Task: estimate the DFT-PBE result for HfZrMoN3 [P3m1].
Answer: electronic density of states near the Fermi level (within about 0.4 eV) 0.317 states/eV per atom

Q: What does DFT-PBEsol give for Al2AsN [Cm] (+1% biaxial strain in the (010) plane)?
A: The volume per atom is 15.8 Å3/atom.